Simulation summary

r2SCAN+rVV10 run on K2PtS2(011) covered by CrSb(10-11) finished: shortest nearest-neighbour distance across the interface = 2.41 angstrom, interface dipole Δ = 1.92 eV
r2SCAN+rVV10 run on PtF4(010) covered by hexagonal MoS2(0001), coincidence cell 2 finished: work of separation = 0.510 J m⁻², shortest nearest-neighbour distance across the interface = 2.73 angstrom, interface dipole Δ = -3.69 eV
r2SCAN+rVV10 with HSE06 band edges run on R-3m Bi(0001) on F-43m AgI(111)B (remark: this method failed a lab check: a barrier's change between two metals on one substrate) finished: φBn = 1.00 eV, φBp = 1.27 eV
r2SCAN+rVV10 run on Na(110) covered by TiAl3(112) finished: work of separation = 1.02 J m⁻², shortest nearest-neighbour distance across the interface = 2.94 angstrom, ΔΦ (TiAl3 relative to Na) = 1.27 eV
r2SCAN+rVV10 run on Bi2O2Se(112) covered by Cu(110) (remark: this method failed a lab check: work of separation) finished: work of separation = 1.31 J m⁻²
r²SCAN run on ZrNbGa6 in P4/mmm finished: total magnetic moment per atom = 0.00 μB per atom
HSE06 with spin–orbit coupling run on GaP–In0.375Al0.3125Ga0.3125P heterointerface, coherently strained to (110)-oriented In0.375Al0.3125Ga0.3125P finished: ΔEc (In0.375Al0.3125Ga0.3125P relative to GaP) = -0.00678 eV, ΔEv (GaP relative to In0.375Al0.3125Ga0.3125P) = 0.293 eV, calculated band gap Eg of GaP = 1.89 eV, calculated band gap Eg of In0.375Al0.3125Ga0.3125P = 2.18 eV
r2SCAN+rVV10 run on Pnma IrSi(101) on Pmc21 AlInN2(010) [wurtzite (10-10)] (remark: this method failed a lab check: work of separation) finished: work of separation = 2.40 J m⁻²
r2SCAN+rVV10 with HSE06 band edges run on HfSSe/PtTe2 vdW heterojunction (remark: unreliable, as it has next to no gap) finished: ΔEc (HfSSe relative to PtTe2) = -0.633 eV
r2SCAN+rVV10 with HSE06 band edges run on MoTe2/MoS2 vdW heterojunction (remark: this method failed a lab check: barrier for holes) finished: ΔEv (MoS2 relative to MoTe2) = -1.09 eV
r2SCAN+rVV10 run on C2/m Ni3Sn4(001) on I4/mmm Sr2TiO4(001) (remark: this method failed a lab check: work of separation) finished: work of separation = 0.809 J m⁻²
r2SCAN+rVV10 run on Ti2AlC(0001) covered by ZrTe5(010) finished: work of separation = 2.50 J m⁻², shortest nearest-neighbour distance across the interface = 2.60 angstrom, ΔΦ (ZrTe5 relative to Ti2AlC) = -0.242 eV
r2SCAN+rVV10 run on PbF2(110) covered by LaTe(100) finished: shortest nearest-neighbour distance across the interface = 2.17 angstrom, interface dipole Δ = -0.383 eV
r2SCAN+rVV10 with HSE06 band edges run on P-3m1 CaMg2N2(10-11) on R-3c Al2O3(01-12), fit 2 finished: ΔEv (CaMg2N2 relative to Al2O3) = 2.82 eV, ΔEc (CaMg2N2 relative to Al2O3) = -2.07 eV
HSE06 with spin–orbit coupling run on In0.6875Al0.25Ga0.0625Sb–In0.5Al0.25Ga0.25Sb heterointerface, coherently strained to (001)-oriented InSb finished: ΔEc (In0.5Al0.25Ga0.25Sb relative to In0.6875Al0.25Ga0.0625Sb) = -0.0384 eV, ΔEv (In0.6875Al0.25Ga0.0625Sb relative to In0.5Al0.25Ga0.25Sb) = -0.0653 eV, calculated band gap Eg of In0.6875Al0.25Ga0.0625Sb = 0.320 eV, calculated band gap Eg of In0.5Al0.25Ga0.25Sb = 0.217 eV
r2SCAN+rVV10 run on P21/c NdPO4(010) on Fd-3m Si(110) finished: work of separation = 0.758 J m⁻², shortest nearest-neighbour distance across the interface = 1.78 angstrom, interface dipole Δ = -0.903 eV
r2SCAN+rVV10 run on Ba3W2O9(01-12) covered by Cu(100) finished: shortest nearest-neighbour distance across the interface = 2.00 angstrom, interface dipole Δ = 1.22 eV
r2SCAN+rVV10 run on Im-3m W(110) on Pm-3m VRh3(110) finished: work of separation = 5.18 J m⁻², shortest nearest-neighbour distance across the interface = 2.45 angstrom, ΔΦ (W relative to VRh3) = 0.804 eV
r2SCAN+rVV10 run on Ag3AsS4(010) covered by BaF2(111) finished: work of separation = 0.300 J m⁻², shortest nearest-neighbour distance across the interface = 2.38 angstrom, interface dipole Δ = -0.505 eV
r2SCAN+rVV10 with HSE06 band edges run on ScOBr/WS2 vdW heterojunction finished: ΔEc (ScOBr relative to WS2) = 0.532 eV
HSE06 with spin–orbit coupling run on In0.4375Al0.5625Sb/In0.4375Al0.5625As0.3125Sb0.6875 on In0.4375Al0.5625Sb(001) finished: ΔEc (In0.4375Al0.5625As0.3125Sb0.6875 relative to In0.4375Al0.5625Sb) = -0.325 eV, ΔEv (In0.4375Al0.5625Sb relative to In0.4375Al0.5625As0.3125Sb0.6875) = 0.0135 eV, calculated band gap Eg of In0.4375Al0.5625Sb = 1.12 eV, calculated band gap Eg of In0.4375Al0.5625As0.3125Sb0.6875 = 0.806 eV
r2SCAN+rVV10 run on Pd(001) coating on CaSnO3(001) (remark: this method failed a lab check: a work of adhesion's change between two substrates) finished: work of separation = 1.65 J m⁻², Wad (capped at 2γ_metal) = 1.65 J m⁻², contact angle θ = 102 degrees
r2SCAN+rVV10 with HSE06 band edges run on LaCuOS(101)/Mg2Sn(111) heterostructure finished: ΔEv (LaCuOS relative to Mg2Sn) = -1.74 eV, ΔEc (LaCuOS relative to Mg2Sn) = 1.08 eV
r2SCAN+rVV10 run on TiSi(001) covered by hexagonal C(0001) finished: work of separation = 0.384 J m⁻², shortest nearest-neighbour distance across the interface = 2.98 angstrom, ΔΦ (C relative to TiSi) = 0.328 eV
r2SCAN+rVV10 run on C-type Pr2O3(110) covered by Co2FeSi(110) (remark: this method failed a lab check: work of separation) finished: work of separation = 1.45 J m⁻²
r2SCAN+rVV10 with HSE06 band edges run on TiTe2–ZrS3 monolayer interface (remark: this method failed a lab check: a barrier's change between two contacts, against spectra) finished: φBn = 0.312 eV, φBp = 1.71 eV
r²SCAN run on L12 Fe3Ga finished: total magnetic moment per atom = 1.82 μB per atom
HSE06 with spin–orbit coupling run on CdTe–InAs0.125Sb0.875 heterointerface, coherently strained to (110)-oriented InSb (remark: a layer has next to no gap) finished: ΔEv (CdTe relative to InAs0.125Sb0.875) = -0.695 eV, calculated band gap Eg of CdTe = 1.27 eV, calculated band gap Eg of InAs0.125Sb0.875 = -0.127 eV
r2SCAN+rVV10 with HSE06 band edges run on As2Te3(001)/Ba2PCl(0001) heterostructure finished: ΔEv (As2Te3 relative to Ba2PCl) = -0.153 eV, ΔEc (As2Te3 relative to Ba2PCl) = -1.30 eV
r2SCAN with HSE06 band edges run on CrPb/Al2O3 interface (remark: a learned potential made the glass; doubtful) finished: φBp = 4.04 eV
r2SCAN+rVV10 run on tetragonal Hf5BN4 in I4/m, tetragonal finished: work of adhesion to the MgO(001) surface from r2SCAN with the rVV10 van der Waals correction = 0.67 J m⁻², r2SCAN+rVV10 interface energy with MgO(001) = 2.61 J m⁻², Wad/W_coh with MgO(001) (r²SCAN+rVV10) = 0.17
r²SCAN run on La8RhGe5 in I-4 (remark: the crystal is unstable) finished: −ΔE for reaction with Mg(s) = 0.95 eV per Mg atom